First-principles data

At the GGA-PBEsol level, F in an interstitial site of the Σ3 (111)[1-10] symmetric tilt boundary of CsCl-type NiAl (1.76 solute atoms per nm²) (remark: not checked against measurements) shows a most-stable-site segregation energy, bulk NiAl same-site reference, negative when bound of -1.48 eV.
At the TASK on r2SCAN geometries level, SnO2 (P42/mnm) with Ce on 2.08% of the Sn sites (5.7×10²⁰ cm⁻³) (periodic array of neutral dopants, at the undoped r2SCAN lattice, no spin-orbit coupling) (remark: not checked against measurements) shows a computed VBM-referenced mean energy of the in-gap impurity band (IB) of 2.66 eV, a computed minimum energy E_min of the impurity-derived gap states (vs. VBM) of 2.66 eV, a computed highest energy of the in-gap dopant band relative to the VB edge of 2.66 eV, an in-gap impurity band (IB) occupancy of 0.0 %, a projection of the in-gap impurity band onto the Ce atom of 100 % and a combined contribution of the sites adjacent to the Ce dopant to the in-gap defect band of 0.0 %.
At the r2SCAN on r2SCAN+rVV10 geometries level, an F atom (bonded to C; one of 3 alike) of intact adsorbed CF3 on pristine Ir(111) (coverage 0.98 per nm²) shows a Bader atomic charge q(F) in the electronic ground state of -0.67 e, a Bader charge of F with the core hole (hole charge included) of 0.03 e and a Bader electrons gained by the adsorbate upon core-hole creation (overestimates the charge transfer) of 0.44.
According to ωB97M-V//PBE0-D3(BJ), the gas-phase reaction Ni(dmap)2 → Ni(dmap)(CH3) + CH3N(CH3)CH2CHO (dmap: 1-dimethylamino-2-propoxide) (remark: not checked against measurements; unsure, as CCSD(T) disagrees; a ground state's spin is unsure) has a ΔH_rxn at 298 K of 236.2 kJ mol⁻¹.
At the r2SCAN+rVV10//rev-vdW-DF2 level, C2H5 on the Al-precovered (13.8 atoms nm⁻²), Al/Sc-terminated Al3Sc(111) surface (1.16 nm² cell) (remark: the same calculation in rev-vdW-DF2 missed its lab check on clean surfaces) shows a formation energy with CH4(g) and H2(g) as reference states of 1.18 eV and a ΔE_ads relative to the clean surface (positive = weaker adsorption) of 0.18 eV.
At the GGA-PBEsol level, polar orthorhombic (Pca21) ZrO2 with La on 6.25% of the cation sites and compensating vacancies on 1.56% of the O sites (stress-free, one quasi-random Zr30La2O63 cell, single domain, axis 1 the long one and 3 along the polarization as counted from fluorite) (remark: not checked against measurements) shows a piezoelectric tensor element e33 of -1.58 C m⁻², a piezoelectric tensor element e31 of -1.49 C m⁻², a piezoelectric tensor element e32 of -1.79 C m⁻², a piezoelectric tensor element e15 of -0.28 C m⁻² and a piezoelectric tensor element e24 of 0.72 C m⁻².
According to r2SCAN meta-GGA, a freestanding [110]-oriented nanowire, 0.83 nm in diameter, of tantalum (Ta) [Im-3m] (14 atoms per repeat, 300 K, current along the wire) (remark: not checked against measurements; magnetic here, unlike the bulk, perhaps spuriously; functionals differ widely on its moments; very sensitive to the Fermi level) has a Sharvin conductance at a Fermi-level offset of -0.2 eV of 4.73 G₀, a Sharvin conductance at a Fermi-level offset of -0.1 eV of 4.98 G₀, a Sharvin conductance at a Fermi-level offset of +0.1 eV of 4.89 G₀ and a Sharvin conductance at a Fermi-level offset of +0.2 eV of 4.06 G₀.
According to scalar-relativistic ωB97M-V, an isolated pair of neutral Sc and Br atoms (lowest electronic state found, classical scattering by the repulsive part of the potential, by centre-of-mass energy) (remark: not checked against measurements) has a MTCS at 100 eV of 4.15 Å², a MTCS at 300 eV of 2.45 Å², a MTCS at 1000 eV of 1.20 Å² and a MTCS at 3000 eV of 0.587 Å².
At the LC-ωPBE-D3(BJ)/SMD//B3LYP-D4 level, the aqueous reaction H2O + H10OSi5 (SMILES O[SiH]1[SiH2][SiH2][SiH2][SiH2]1) → SiH(OH)2(SiH2SiH2SiH2SiH3) (undissociated molecules at 1 mol/L in pure water, no explicit solvent) (remark: checked against only a few measurements) shows a G(products) − G(reactants) at 25 °C of -79.1 kJ mol⁻¹.
According to GGA-PBEsol, lithium (Li) [Fm-3m] (r2SCAN structure) has an average carrier speed at the Fermi level of 8.48 ×10⁵ m/s.
At the transition-state theory on optB88-vdW//r2SCAN+rVV10 level, the reaction Ru(tmm)(CO)3 → C7H5O3Ru* + H* (by C-H scission; Ru(tmm)(CO)3 = tricarbonyl(trimethylenemethane)ruthenium) at a full inhibitor layer of ethanol (bound by EtOH → C2H5O* + ½ H2; 4.2 per nm²), less one molecule per cell, on bare Pt(111) surface (1.67 nm² cell, gas at 10 Pa) (remark: not checked against measurements; with estimated vibrations) shows an Ea(from adsorbed state, 250 °C) in the Arrhenius rate law of 1.29 eV, a lg(k/s⁻¹) for the reaction starting from the adsorbed state, 250 °C of -0.7, a lg(k_rev/s⁻¹), T = 250 °C of 7.7 and a log10 of the reaction probability at 250 °C of -11.7.
At the r2SCAN + T-matrix and Boltzmann transport level, a Na_{Ga} center in gallium nitride (GaN) (charge -2, no free-carrier scattering, 1e20 defects/cm³) (remark: this method missed its lab check on dopants that give free carriers; the defect's scattering is probably a little low) shows an average phonon-defect scattering rate at 1 THz of 0.14 ns⁻¹, an average phonon-defect scattering rate at 1.5 THz of 0.67 ns⁻¹, an average phonon-defect scattering rate at 2 THz of 2.1 ns⁻¹, an average phonon-defect scattering rate at 3 THz of 11 ns⁻¹, an average phonon-defect scattering rate at 4 THz of 41 ns⁻¹ and an average phonon-defect scattering rate at 6 THz of 32 ns⁻¹.